1T-platinum ditelluride / rev-vdW-DF2 / D_calc 9.93 g/cm^3 / E_compound − E_competing phases -74 meV atom⁻¹ / electronic density of states at the Fermi level N(EF) 0.46 per eV per atom; vs experiment: density = 10.16 g/cm³ (moncheite)